PET-OMAD-S (machine-learned potential) predicts that monoclinic C2 Nb1 Si1 (Pm) has a lowest zone-center optical phonon frequency (negative if imaginary) of 70.98 cm^-1.

DFT (r2SCAN) predicts that tetragonal Ag1 Cu1 Sn1 (I4mm) has a volume of 17.8 Å3/atom.

DFT-PBE predicts that monoclinic Co1 Fe3 Ni2 (C2/m) (biaxial ε∥ = +1%, (001) plane) has a volume of 11.4 Å3/atom.

HSE06@PBE gives 2H-SnS2 (P-3m1) (biaxial ε∥ = +0.5%, (0001) plane) a calculated VBM–CBM gap of 1.96 eV. Experimentally, unstrained SnS2 (P-3m1) has a band gap of 2.28 eV (single crystal, 300 K, indirect, XPS and IPES).

DFT (LDA) gives InGaPSb (R3m) (+4.5% shear strain between [0001] and [1-100]) an electronic density of states near the Fermi level (within about 0.2 eV) of 0.137 states/eV per atom, an energy relative to the unstrained structure of 4.147 meV/atom and a shear stress of 1.090 GPa.

DFT-PBEsol gives tetragonal Cr3 Mo1 O12 (I4mm) (using the W3MoO12 cell parameters) (remark: doubtful) an electronic density of states near the Fermi level (within about 0.4 eV) of 0.275 states/eV per atom.

PET-OMat-S (machine-learned potential) gives D8m Mo5Si3 ((110) biaxial strain, ε∥ = +4.5%, ε⊥ = 0) an energy relative to the unstrained structure of 86.78 meV/atom and a mean in-plane stress (negative in compression) of 19.28 GPa.

PBE+D3(BJ) predicts that trigonal Pt1 S1 Se3 V1 (P3m1) (biaxial ε∥ = -0.8%, (0001) plane) has a magnetic moment per atom of 0.19 Bohr magnetons per atom.